{"formula": "MgNbCo₂", "sg": "Fm3̄m", "case": "(110) facet, 10.6 Å film", "xc": "r²SCAN", "electronic density of states near the Fermi level (within about 0.2 eV) [states/eV per atom]": 0.623, "spin polarisation of the electronic states near the Fermi level [%]": 23.73, "maximum site-projected spin moment [μB]": 1.359}